## amorphous GaZnO_x (Ga/Zn = 5/1), O atom (bonded to 2 Ga and 1 Zn at 1.80 to 2.05 Å), undefected host, quenched structure no. 6
LAK on r2SCAN geometries results
remark: such values missed their lab check; a learned potential made the glass; the sign means little, as η is near 1
electric quadrupole coupling constant C_Q of the O-17 nucleus: -5.13 MHz

## gaseous ZnMe2(NCMe), name: (acetonitrile)dimethylzinc
CCSD(T)//ωB97X-D3(BJ) results
remark: not checked against measurements; the ion is at best metastable; a dipole-bound anion wouldn't show in this basis
AEA: -0.15 eV

## Al2SbAs [P-4m2], P on Al's site, an ordered alloy
DD-RSH-CAM results
minimum P–As interatomic distance in charge state +2: 2.42 Å
phosphorus displacement from the lattice site in the +2 charge state: 0.02 Å
minimum P–Sb interatomic distance in charge state 0: 2.58 Å
phosphorus displacement from the lattice site in the 0 charge state: 0.09 Å

## amorphous SiO2 with 4.1 OH groups/nm², surface O atom (bonded to H and Si, and to Nb of the adsorbate; level with the adsorbate-free surface's top heavy atom) beside the adsorbed product of the step O-H* + O-NbF4* → (O)2NbF3* + HF (earlier: NbF5 monomer binds at O-H and loses F as HF), surface coverage 0.69 nm⁻²
r2SCAN ΔSCF on r2SCAN+rVV10 geometries results
remark: its lab check passed, but had no case like this; one small patch, and a learned potential made the glass; the surface is metastable, as it has a lower form; the product may have lower forms
O 1s core-level binding energy (CLBE, from the surface's pre-adsorption vacuum level, aligned to one measured peak): 540.04 eV
O 1s BE shift from the substrate signal: 1.84 eV
O 1s initial-state shift vs. the substrate line: 1.32 eV
screening component of the substrate-referenced oxygen 1s binding-energy shift: 0.52 eV

## the aqueous conversion of [In(C3H7NO2)(OH)(H2O)4]²⁺ (octahedral, singlet, ligand bound by 1 carboxyl O, protonated at amine N) to [In(C3H7NO2)(OH)(H2O)5]²⁺ (pentagonal bipyramidal, singlet, ligand bound by 1 carboxyl O, protonated at amine N), balanced by liquid water; ligand, in any protonation state: L-alaninate
ωB97M-V/SMD//B3LYP-D4 with 12 explicit outer waters and a learned potential's vibrations results
remark: not checked against measurements; unsure by about 10 kJ/mol; a structure keeps a stray imaginary mode
standard free energy change ΔG° at 25 °C: 21.0 kJ mol⁻¹

## capacitor at V = 0 (film: wurtzite AlN (0001), both electrodes: NiSi2 (001) with Ni termination), 8 cation planes thick, fluorite-type NiSi2 strained to fit the film, abrupt single-domain model, polarized from bottom to top, with one N vacancy in the outermost layer at the top interface, one per 75 Å², neutral cell
r2SCAN+rVV10 results
remark: not checked against measurements; an electrode reconstructed
distance of the closest nickel atom from the vacancy site in the optimised geometry: 2.05 Å
distance of the closest aluminum atom from the vacancy site in the optimised geometry: 1.95 Å

## anatase TiO2(001) hydroxylated to 4.7 terminal OH groups/nm², surface Ti atom (bonded to 5 O, and to O of the adsorbate; 1.7 Å below the adsorbate-free surface's top heavy atom) beside intact adsorbed MoO2Cl2, surface coverage 0.78 nm⁻²
r2SCAN on r2SCAN+rVV10 geometries results
remark: the real surface's full reconstruction is left out
ground-state Bader charge of Ti: 2.31 e
Bader charge of Ti with the core hole (hole charge included): 2.10 e

## monoclinic Hf0.75Zr0.25O2, space group P21/c, doped with strontium (6.25% of cation sites) and containing 3.12% compensating oxygen vacancies, cell and ions relaxed to zero stress, single Hf23Zr7Sr2O62 SQS cell
r2SCAN+rVV10 results
remark: not checked against measurements
relative energy with respect to the ferroelectric Pca2_1 phase: -17.9 meV per formula unit

## interstitial K in amorphous W64B20N16, inserted into the largest voids, then relaxed, average over sites
DFT (r2SCAN) results
remark: a learned potential made the glass
q_Bader(K) at the lowest-barrier saddle point: 0.55 e
V_Bader(K) at the lowest-barrier saddle point: 13.0 Å3
K magmom at the transition state of the easiest hop: 0 μB
nearest-neighbor distance of K at the saddle point of the lowest-barrier hop: 2.35 Å

## amorphous InGaO_x (In/Ga = 1/2), Ga atom (bonded to 4 O; 3.81 Å from the defect) at an O vacancy holding one H (charge -1; as H on metal; the missing O was bonded to 1 In and 3 Ga; nearest metals Ga at 1.4 Å, Ga at 2.0 Å, Ga at 2.3 Å, In at 3.1 Å and Ga at 3.3 Å)
HSE06 on r2SCAN geometries results
remark: such values missed their lab check; a learned potential made the glass; metals trap two of the electrons, and in HSE06 such forms are almost never as stable as charge +1
⁷¹Ga quadrupole coupling C_Q (eQV_zz/h): 17.3 MHz

## hexagonal gallium nitride, pair made of a B atom occupying a Ga lattice site and a Ca atom occupying a Ga lattice site (B_Ga–Ca_Ga), charge -1, Cs symmetry, atom: the defect's B, with 3 N as neighbours
DFT (r2SCAN) results
remark: the structure may be metastable in r2SCAN
on-site force constant along the stiffest axis (all other atoms fixed): 33.8 eV/Å²
intermediate principal value of the onsite force-constant tensor Φii (all other atoms clamped): 24.0 eV/Å²
lowest eigenvalue of the single-atom Hessian (all other atoms frozen): 11.2 eV/Å²

## nickel disilicide [Fm-3m, cubic], Ag interstitial (Ag_i)
PBEsol on r2SCAN geometries results
remark: not checked against measurements; it pushes an atom of Si off its site
solution energy of Ag relative to bulk Ag: 3.99 eV

## gaseous Ir(NH2)F5
ωB97X-D3(BJ) results
μ_tot: 5.92 D

## intact Si–O bond near the amorphous La2O3/amorphous SiO2 interface, 2.7 Å into the amorphous SiO2 from interface 1, total charge 0, reaction: among the atoms of Si-O + HF, a step that breaks La-F, La-O, La-O, La-O, La-F, O-Si and O-H and forms La-O, La-O, La-O, La-O, La-H, O-H and Si-F
hybrid DFT (HSE06) results
remark: one path at one site in one model; a more direct path may be much lower; may include a change elsewhere in the stack; the top is that of the reactants' approach, before the bond breaks; not checked against measurements
TS energy referenced to the separated reactants, neutral site and gas-phase HF: -0.29 eV

## amorphous GaZnO_x (Ga/Zn = 1/2), Zn atom (bonded to 4 O; 3.38 Å from the defect) at an O vacancy (charge 0; the missing O was bonded to 3 Ga and 1 Zn; nearest metals Ga at 1.6 Å, Ga at 1.7 Å, Ga at 2.1 Å, Zn at 2.4 Å and Ga at 3.1 Å)
DFT (r2SCAN) results
remark: such values missed their lab check; a learned potential made the glass; the sign means little, as η is near 1
⁶⁷Zn NQCC (C_Q): 19.0 MHz
EFG asymmetry parameter η: 0.91

## diamond-cubic germanium [Fd-3m, cubic], As–vacancy pair (E center) (As_Ge–V_Ge), at the measured lattice, charge 0, spin 1/2, about Cs symmetry, nucleus: Ge with 3 Ge at 2.47 to 2.55 Å, 3.52 Å from the atom with the most spin, mean of 2 alike
hybrid DFT (HSE06) results
remark: probably depends on the cell's size; sensitive to the k-mesh; the isotropic part lacks core polarization
smallest-magnitude principal value of the ⁷³Ge hyperfine tensor: -31.7 MHz
⁷³Ge principal hyperfine coupling constant of intermediate magnitude: -32.6 MHz
principal ⁷³Ge HFCC of greatest magnitude: -37.9 MHz

## clean (110) surface of molybdenum, band of the bend of CH bonded to two C and two Mo (the 7th highest in wavenumber of 7 such; 3 modes per cell) at the reacting site before the step C5H5* → C5H4* + H* (earlier: Cp is adsorbed alone), cell area 1.1 nm²
DFT (PBEsol) results
remark: not checked against measurements
surface-normal component of the infrared intensity per cell: 6.1 km/mol

## a-In–Ga–Zn–O with cation ratio In:Ga:Zn = 3:1:1, O atom (bonded to 4 In at 2.08 to 2.36 Å), undefected host, quenched structure no. 7
LAK on r2SCAN geometries results
remark: such values missed their lab check; a learned potential made the glass
electric quadrupole coupling constant C_Q of the O-17 nucleus: -1.84 MHz

## V_O–2F complex near the interface of a-HfO2 on a-SiO2, 0.8 Å into the a-SiO2 from interface 1
hybrid DFT (HSE06) results
remark: one site in one model; not checked against measurements
passivation energy with respect to molecular F2 for EF at midgap of amorphous HfO2 (exothermic < 0): -7.28 eV
passivation reaction energy (negative if exothermic) from 2 HF, releasing H2, Fermi level at mid-gap of amorphous HfO2: -1.47 eV

## rutile SnO2 [P42/mnm], Cd on Sn's site, charge -1, spin 1/2, about C2h symmetry, nucleus: Cd with 6 O at 2.15 to 2.23 Å, part of the defect, 2.15 Å from the atom with the most spin
DD-PBE0 on HSE06 geometries results
remark: the isotropic part lacks core polarization
isotropic hyperfine parameter a(¹¹¹Cd): 431 MHz
anisotropic ¹¹¹Cd hyperfine coupling constant b (A∥ = a + 2b): -66.0 MHz

## a single W adatom at a close-packed step of V(110)
transition-state theory on r2SCAN+rVV10 with PBEsol's prefactor results
remark: this method missed its lab check on barriers; the adatom is metastable, as it's lower once it enters or rearranges the surface; the program warned about an electronic state
single-path hop rate of a step-attached adatom along the step foot at 25 °C: 9.9e+06 s⁻¹
single-path hop rate of a step-attached adatom along the step foot at 100 °C: 1.1e+08 s⁻¹
single-path hop rate of a step-attached adatom along the step foot at 250 °C: 1.8e+09 s⁻¹
single-path hop rate of a step-attached adatom along the step foot at 400 °C: 8.2e+09 s⁻¹

## rearranged F-containing amorphous Al2O3 after adsorption of 7.2 HF/nm², removal of one surface atom as AlF3(g), 1.11 nm² surface cell
HSE06//r2SCAN+rVV10 results
remark: not checked against measurements; a rebuilt layer, which a real surface needn't reach; an upper bound; one patch of a glass that a learned potential made
lowest removal energy found among the sites, with any ligands supplied by the surface: 2.20 eV

## wet-etch cleavage of the Si–O linkage of the Si cluster SiH2(SiH3)–OH by water in aqueous medium, in neat water with 3 additional explicit waters, associative route
ωB97M-V/C-PCM//B3LYP-D4 results
remark: this method missed its lab check; in ωB97M-V/SMD it lies below a neighboring minimum, so is no barrier from that side
ΔG(separated reactants → TS1) for Si-O formation with 2 H transfers at 25 °C: 99.0 kJ mol⁻¹
Gibbs free energy of TS2 (Si–O bond cleavage with 2 H transfers) relative to the separated reactants at 25 °C: 97.9 kJ mol⁻¹

## Ba4Hf3O10 member of the Ruddlesden-Popper homologous series, epitaxial (001) film, +2% in-plane biaxial strain, I4/mmm symmetry
r2SCAN+rVV10 results
remark: not checked against measurements; functionals give different space groups
O contribution to the valence band maximum: 0.99
relative contribution of Hf orbitals to the CB edge: 0.88
relative contribution of Ba orbitals to the CB edge: 0.08

## amorphous In-Ga-Zn oxide (In:Ga:Zn = 3:2:1), O atom (bonded to 1 In, 1 Ga and 2 Zn; 3.08 Å from the defect) at interstitial H (charge +1; as a hydroxyl; nearest metals In at 2.3 Å, In at 2.5 Å, In at 2.6 Å, Zn at 2.7 Å and In at 2.8 Å)
LAK on r2SCAN geometries results
remark: such values missed their lab check; a learned potential made the glass
electric quadrupole coupling constant C_Q of the O-17 nucleus: 2.29 MHz

## AlI adsorbed on Al-terminated θ-CuAl2(001) precovered with 15.7 Al per nm², 1.46 nm² cell
r2SCAN+rVV10//rev-vdW-DF2 results
remark: the same calculation in rev-vdW-DF2 missed its lab check on clean surfaces; the surface itself rearranges
chemisorption or physisorption energy (negative if bound): -2.39 eV
shift in adsorption energy vs. the clean surface (positive if weaker): -0.17 eV

## W [Im-3m], dissolved Cd
RPBE on r2SCAN geometries results
remark: the same calculation in r2SCAN missed its lab check on differences between solutes
equilibrium vacancy-mechanism diffusion activation energy Q, measured from its lowest-energy site: 4.45 eV

## the aqueous oxidation of the Si-H bond of Si(OSiH3)2(SiH3)-H (a cluster model of silicon's native oxide) by H2SO5, 3 further explicit waters, etchant at 1 mol/L, its parts already together, an alternative to the lowest path found, one-step oxidation
LC-ωPBE-D3(BJ)/SMD//B3LYP-D4 results
remark: this method missed its lab check
Δ‡G at 25 °C (greatest increase from the reactants or any preceding local minimum): 142.4 kJ mol⁻¹

## the reaction Si2H6* → SiH3SiH2* + H* on Si-terminated PtSi(011) (axes b < a < c) precovered with 15.8 Si per nm², 1.58 nm² cell
harmonic transition-state theory on optB88-vdW//rev-vdW-DF2 results
remark: the same calculation in rev-vdW-DF2 missed its lab check on clean surfaces' barriers; the surface itself rearranges; the layer rearranges into a lower form than its reference; an adsorbed state may be short-lived; the search may have missed a lower arrangement of the layer
common logarithm of the rate constant of the back reaction in s⁻¹ per site, at 300 °C and unit coverages: -7.2

## aqueous cleavage of the Si-Si bond of Si(NH2)3-SiH3 (a cluster model of silicon-rich nitride) by F⁻, extra explicit waters: 3, etchant: 1 M, mechanism: associative
ωB97M-V/C-PCM//B3LYP-D4 results
remark: this method missed its lab check
Gibbs free energy of the product complex relative to the separated reactants at 25 °C: -65.7 kJ mol⁻¹

## RhSi [Pnma], Zn migration by the vacancy mechanism, on Si's site, paired with a vacancy of Si, axes b < a < c
DFT (r2SCAN) results
Bader atomic charge of zinc in the transition-state configuration: 0.35 e
magnetic moment of Zn at the transition state: 0 μB
V_rel (saddle point): -0.1 Å3
shortest Zn–Si separation in the transition-state geometry: 2.35 Å
shortest Zn–Rh separation in the transition-state geometry: 2.43 Å

## a-In–Ga–Zn–O with cation ratio In:Ga:Zn = 2:1:3, O atom (bonded to 2 In and 2 Zn; 2.59 Å from the defect) at interstitial H (charge -1; as a hydroxyl; nearest metals Zn at 2.5 Å, In at 2.5 Å, Zn at 2.5 Å, Zn at 2.6 Å and In at 2.7 Å)
HSE06 on r2SCAN geometries results
remark: such values missed their lab check; a learned potential made the glass; it may ionize in a larger cell; metals trap two of the electrons, and in HSE06 such forms are almost never as stable as charge +1
electric quadrupole coupling constant C_Q of the O-17 nucleus: -1.68 MHz